Simulation summary

When InGaAl2N4 (C2/m) (at 5 GPa) is calculated with GW (G₀W₀@HSE06), the computed minimum direct energy gap is 3.935 eV.
When In3P2Sb (P3m1, No. 156) is calculated with mTASK, the computed minimum direct energy gap is 0.148 eV.
When Rb2ScGaBr6 (R-3, No. 148) is calculated with DD-r2SCANH, the computed minimum direct energy gap is 4.670 eV.
We ran PBE0 on CaZn7O8 (P3m1, No. 156) (+2.25% (10-10) biaxial strain, out-of-plane dimension fixed) and found that its computed minimum direct energy gap is 3.357 eV.
We ran PBE0+SOC on Ba2AgAuO4 (C2/m, No. 12) ([100]–[001] shear strain: +3.38%) and found that its computed minimum direct energy gap is 3.028 eV, its energy difference ΔE with respect to the unstrained lattice is 2.110 meV atom⁻¹ and its shearing stress is 1.120 GPa.
We ran TASK on ordered Mg0.25Cd0.75O (I4/mmm, No. 139) and found that its computed minimum direct energy gap is 2.611 eV.
We ran GW (G₀W₀@r2SCAN) on SrAgI2Br (C2, No. 5) (at the lattice parameters of BaAgI2Br) and found that its computed minimum direct energy gap is 4.335 eV.
We ran HISS on Sc3In2GaN6 (P3m1, No. 156) and found that its computed minimum direct energy gap is 2.877 eV.
We ran PBE0-1/3 on Ge5S4Se (C2/m) (remark: doubtful: the k-mesh, or the interpolation on it, may be too coarse) and found that its computed minimum direct energy gap is 0.809 eV.
We ran GLLB-SC on ordered AgGaS1.5Te0.5 (C2, No. 5) (-3% equibiaxial strain in (001)) and found that its computed minimum direct energy gap is 2.026 eV.
Measurements on unstrained SiC (3C, F-43m) find a smallest direct gap of 5.8 eV (X5v-X1c critical point transition, assigned with band calculation, reflectivity). We ran HISS on 3C-SiC (F-43m) (+4.5% biaxial strain in the (111) plane, other dimensions held) and found that its computed minimum direct energy gap is 5.987 eV.
We ran DFT (r2SCAN) on RbSnH (P21/m) and found that its computed minimum direct energy gap is 0.743 eV.
We ran DD-RSH-CAM on BaCdOPo (P63mc, No. 186) (remark: doubtful: the k-mesh, or the interpolation on it, may be too coarse) and found that its computed minimum direct energy gap is 1.595 eV.
Measurements on CuAlSe2 (I-42d) find a band gap of 2.67 eV (direct). When CuAu-ordered CuAlSe2 is calculated with DFT (r2SCAN), the computed minimum direct energy gap is 1.196 eV.
When LiInO2 (I-42d, No. 122) is calculated with DFT (r2SCAN), the computed minimum direct energy gap is 2.111 eV.
We ran hybrid DFT (HSE06) on NaAlTe2 (P-4m2) and found that its computed minimum direct energy gap is 2.025 eV.
We ran DSH on Sr3PBr3 (Pm-3m) (on the lattice of Ca3PBr3) and found that its computed minimum direct energy gap is 2.446 eV.
Measurements on BeO (wurtzite, P63mc) find a band gap of 10.63 eV (77 K, direct). We ran GW (G₀W₀@HSE06) on BeO (P42/mnm, No. 136) and found that its computed minimum direct energy gap is 10.62 eV.
We ran DSH on KHf2N3 (P-3m1, No. 164) and found that its computed minimum direct energy gap is 3.900 eV.
When ordered In0.75Al0.25As (P3m1, No. 156) is calculated with DFT (PBEsol) (remark: doubtful: the gap is so narrow that the bands may be crossed or inverted), the computed minimum direct energy gap is 0.052 eV.
When Sn3SeS5 (R3, No. 146) is calculated with MS2, the computed minimum direct energy gap is 1.759 eV.
We ran hybrid DFT (HSE06) on Hg2SiSeS3 (P1, No. 1) and found that its computed minimum direct energy gap is 2.184 eV.
When HfZrS3Te (Cm) (+0.75% biaxial strain in the (100) plane) is calculated with vdW-DF2, the computed minimum direct energy gap is 0.388 eV.
We ran hybrid DFT (HSE06) on CsTlBa2Br6 (R3, No. 146) and found that its computed minimum direct energy gap is 5.317 eV.
We ran DFT (PBEsol) on Mg3ZnSi2O8 (P-3m1) and found that its computed minimum direct energy gap is 4.092 eV.
We ran sX-LDA on CdLuAsS (R3m) and found that its computed minimum direct energy gap is 1.748 eV.
When CsN3 (P4/mmm, No. 123) is calculated with DD-r2SCANH, the computed minimum direct energy gap is 6.918 eV.
When NaAsH2 (Cm, No. 8) is calculated with DFT (PBEsol), the computed minimum direct energy gap is 1.329 eV.
When Zn2GeTe4 (I-4, No. 82) is calculated with hybrid DFT (HSE06), the computed minimum direct energy gap is 1.215 eV.
We ran CAM-B3LYP+SOC on ordered Al1.5Ga0.5SbBi (Fmm2, No. 42) (under uniaxial strain of -3% in the [010] direction) and found that its computed minimum direct energy gap is 2.408 eV, its energy difference ΔE with respect to the unstrained lattice is 7.901 meV atom⁻¹ and its uniaxial stress (+ tensile, − compressive) is -2.810 GPa.
When Mo2CrS2Se4 (P3m1, No. 156) (-3% equibiaxial strain in (0001)) is calculated with rSCAN (remark: not the ground state; doubtful: the gap is so narrow that the bands may be crossed or inverted), the computed minimum direct energy gap is 0.016 eV.
When InAl2P3 (P3m1) (+1% biaxial strain in the (0001) plane) is calculated with hybrid DFT (HSE06), the computed minimum direct energy gap is 2.722 eV.